Simulation summary

* BaTiO3(001) thin-film capacitor (polar tetragonal P4mm phase) with O-terminated RuO2(110) electrodes at zero bias (short circuit), 11 cation planes thick, ending in BaO, rutile RuO2 strained to fit the film, single domain, polarity named as it started, planes counted from the interface that the polarization points away from: r²SCAN+rVV10 (remark: not checked against measurements; the film didn't stay uniform, so its phase and any polarization are only the starting ones; an interface reacted) out-of-plane polar cation-anion offset in cation plane 7 0.09 Å, out-of-plane polar cation-anion offset in cation plane 8 0.09 Å, out-of-plane polar cation-anion offset in cation plane 9 0.12 Å, out-of-plane polar cation-anion offset in cation plane 10 0.05 Å, out-of-plane polar cation-anion offset in cation plane 11 -0.01 Å
* short-circuited CoSi2(111)/wz-Ga0.67Sc0.33N(0001)/CoSi2(111) heterostructure with each electrode terminated by its Si plane, 8 cation planes thick, ordered alloy with zigzag chains of the rarer cation, fluorite-type CoSi2 strained to fit the film, abrupt single-domain model, planes counted from the interface that the polarization points away from: r²SCAN+rVV10 (remark: not checked against measurements) out-of-plane polar cation-anion offset in cation plane 7 0.59 Å, out-of-plane polar cation-anion offset in cation plane 8 0.65 Å
* a shorted capacitor of polar (Pca21) HfO2 (001) between Ti-ended TiN(111) electrodes, 8 cation planes thick, rock-salt TiN strained to fit the film, abrupt single-domain model, polarization counted from cubic fluorite, with 1/2 O added and 1/2 H added for each outermost cation at its top interface, polarized away from the top interface, planes counted from the interface that the polarization points away from: r²SCAN+rVV10 (remark: not checked against measurements) out-of-plane polar cation-anion offset in cation plane 7 0.29 Å